Compound & Space group & Case & Method & Remark & Result \\
\hline
BaCdGaPd & R3m & -2% strain applied along the [0001] axis & r²SCAN & - & density of states N(E) averaged over approximately E$_{F}$ ± 0.2 eV 0.579 states/eV per atom; mean Fermi velocity ⟨v$_{F}$⟩ 4.958 10⁵ m/s; strain-induced change in total energy 1.516 meV/atom; longitudinal stress in uniaxial tension (+) or compression (−) -0.861 GPa \\
Ag$_{3}$In$_{2}$Zn & P4/mmm & - & WC+SOC & - & density of states N(E) averaged over approximately E$_{F}$ ± 0.2 eV 0.285 states/eV per atom \\
AlCa$_{2}$O$_{4}$ & I4/mmm & - & r²SCAN & - & density of states N(E) averaged over approximately E$_{F}$ ± 0.2 eV 0.898 states/eV per atom \\
C$_{2}$TaY & R-3m & - & HSE & - & density of states N(E) averaged over approximately E$_{F}$ ± 0.2 eV 0.115 states/eV per atom \\
SrNiMn2 & R3m & - & LAK & not the ground state & density of states N(E) averaged over approximately E$_{F}$ ± 0.2 eV 0.442 states/eV per atom; mean Fermi velocity ⟨v$_{F}$⟩ 4.397 10⁵ m/s; spin polarization P close to the Fermi level -5.95 %; maximum local spin moment 3.965 μB \\
TaMo7 & P4/mmm & - & HISS+SOC & - & density of states N(E) averaged over approximately E$_{F}$ ± 0.2 eV 0.427 states/eV per atom \\
CGe$_{4}$Si & P3m1 & external pressure of 6 GPa & AM05+SOC & - & density of states N(E) averaged over approximately E$_{F}$ ± 0.2 eV 0.098 states/eV per atom \\
CdPdTi$_{6}$ & Pm-3 & - & r²SCAN & - & density of states N(E) averaged over approximately E$_{F}$ ± 0.2 eV 1.184 states/eV per atom \\